Computed values

r2SCAN predicts that a Sn_Zn center in orthorhombic MgCdZn2O4 (Amm2, #38) (1 in every 8 substituted) has a lattice constant a of 3.333 Å, a lattice constant b of 7.909 Å, a lattice constant c of 8.259 Å, a mean distance from the doped site to its 4 nearest neighbours of 2.153 Å and a change in volume per atom of 0.753 %.

r2SCAN-L predicts that P substituting for As in BaIr2BAs (I4mm) (1 in 5) has a density of states within about 0.4 eV of the Fermi level of 0.335 states/eV per atom.

LDA gives a (11-20)-oriented surface of trigonal PdAg5Sn2 (P3m1, #156) (4.6 Å slab) a density of states within about 0.2 eV of the Fermi level of 0.350 states/eV per atom.

r2SCAN gives a Ba_La center in cubic Rb2LaOsO6 (Fm-3m, #225) (1 in every 4 substituted) a density of states within about 0.4 eV of the Fermi level of 0.410 states/eV per atom.

HSE06 gives a (010)-oriented surface of monoclinic La2PtGa (P21/m, #11) (10.8 Å slab) a density of states within about 0.2 eV of the Fermi level of 0.714 states/eV per atom.

PBEsol+SOC gives D022 VAl3 (I4/mmm) a density of states within about 0.4 eV of the Fermi level of 0.299 states/eV per atom.

r2SCAN+D3(BJ) gives triclinic HfTiTa2Pt2S12 (P1, #1) a mean distance from Ti to its 6 nearest neighbours of 2.459 Å.

PBEsol gives a (100)-oriented film of dititanium carbide (Ti2C) (thickness ≈ 10 Å, Cr substituted for the outermost Ti) a magnetic moment of 0.40 μB/atom.

SevenNet-0 (machine-learned potential) predicts that La substituting for Y (next to 2 Au and 4 Se) in Y5AuSe4 (I4/m) (1 in 20) has a substitution energy of -0.24 eV.

r2SCAN predicts that a (100)-oriented surface of tetragonal TiMnO4 (I-4m2, #119) (3.7 Å slab) has a magnetic moment of 0.50 μB/atom.

HSE06 gives Sc2IrPt3 (R-3m) an elastic Debye temperature of 309.7 K.

PBEsol gives an O_N center in orthorhombic Cr3CN (Cmcm, #63) (1 in every 6 substituted) (remark: doubtful: the cell isn't fully relaxed) a density of states within about 0.4 eV of the Fermi level of 0.800 states/eV per atom.

LDA gives a (100)-oriented surface of tetragonal WCoPt2 (I4/mmm, #139) (7.5 Å slab) a density of states within about 0.2 eV of the Fermi level of 1.238 states/eV per atom, a spin polarisation near the Fermi level of -42.30 % and a largest spin moment on one atom of 1.448 μB.

HSEsol gives an ultrathin sheet of monoclinic ZrPt2Se5Te (Cm, #8) (3-layer) (remark: doubtful) an electron affinity of 4.40 eV.

N12 gives a Ni_Ga^0 center in tetragonal Fe3Ni4Ga (I4/mmm, #139) (32 atoms per supercell, pure elements as reference) (remark: doubtful: it includes the strain energy of another functional's geometry) a formation energy of 1.05 eV.

r2SCAN predicts that Cr substituting for Ge (6-fold site) in CaGe2O5 (Pbam) (1 in 8) has a substitution energy of -0.87 eV.

rVV10 predicts that an ultrathin sheet of trigonal YHBrI (P-3m1, #164) (3-layer) (remark: doubtful) has an electron affinity of 2.98 eV.

r2SCAN gives rhombohedral Zn2STe (R3m, #160) a lattice constant a of 4.074 Å, a lattice constant c of 19.97 Å, a density of 5.039 g/cm³, a mean distance to the nearest neighbour of 2.414 Å and a shortest distance between two atoms of 2.321 Å.

GFN1-xTB (tight binding) gives a Sb_S center in trigonal TiPt2SSe5 (P3m1, #156) (1 in every 4 substituted) a density of states within about 0.4 eV of the Fermi level of 1.005 states/eV per atom.

HSE06 gives an Ag_Zn center (next to 4 Al, 4 Ta and 4 Zn) in orthorhombic Ta2Zn3Al3 (Pmmm, #47) (1 in every 12 substituted) a density of states within about 0.4 eV of the Fermi level of 0.231 states/eV per atom.

OFR2 gives monoclinic TaSn2S4Se2 (C2/m, #12) a density of states within about 0.4 eV of the Fermi level of 0.264 states/eV per atom.

optB88-vdW gives a Hf_Zr center in orthorhombic ZrPd3Ge2 (Pmc21, #26) (1 in every 4 substituted) (remark: doubtful: it includes the strain energy of another functional's geometry) a substitution energy of 0.15 eV.

r2SCAN+D3(BJ) gives an ultrathin sheet of monoclinic W2ReS6 (Cm, #8) (1L nanosheet) a work function of 3.96 eV.

HSE06 predicts that a Ca_Zn^0 center in orthorhombic Ca2Ni2Zn (Immm, #71) (40 atoms/cell) has a density of states within about 0.4 eV of the Fermi level of 0.361 states/eV per atom.

PBEsol predicts that an Al_Ag center in chalcopyrite silver gallium ditelluride (1 in every 8 substituted) (remark: doubtful) has a substitution energy of 1.05 eV.

PET-OMat-S+D3(BJ) (machine-learned potential) gives Mg4Ti2SiGeN8 (Pm) a shear modulus (Hill average) of 70.67 GPa, a Young's modulus (Hill average) of 183.8 GPa, a highest zone-centre vibration of the computed cell of 826.3 cm⁻¹, an energy of mixing from Mg2TiSiN4 and Mg2TiGeN4 in the Pmn21 structure of 1.959 meV/atom, a Poisson's ratio (Hill average) of 0.300 and a longitudinal speed of sound in a polycrystal of 8.311 km/s.

WC predicts that a (100)-oriented surface of tetragonal CdZn4Te5 (I-4, #82) (9.7 Å slab) has a calculated smallest direct gap of 1.250 eV.

HISS+SOC predicts that a (110)-oriented surface of orthorhombic AuSnInSe3 (Cmcm, #63) (11.5 Å slab) (remark: doubtful: it includes the strain energy of another functional's geometry) has a surface energy of 0.29 J/m2.

r2SCAN gives a Ru_Ir center in tetragonal iridium(IV) oxide (IrO2) (P42/mnm, #136) (1 in every 8 substituted) a density of states within about 0.4 eV of the Fermi level of 0.463 states/eV per atom.

HSE06 gives vanadium on the Ti site (site 1 of 3) in orthorhombic Ti4Ni2P3 (Amm2, #38) (1 in every 16 substituted) a density of states within about 0.4 eV of the Fermi level of 0.360 states/eV per atom.

HSE06 gives a V_Hf^0 center (site 2 of 3) in trigonal Hf3Ti2W3C4 (P3m1, #156) (48 atoms per supercell, pure elements as reference) (remark: doubtful: it includes the strain energy of another functional's geometry) a formation energy of 4.45 eV.

HSE06 predicts that a Sc_Mg^0 center in tetragonal MgSc2Mn (P4/mmm, #123) (32 atoms/cell) (remark: doubtful) has a net spin moment of the cell of 23.2 μB.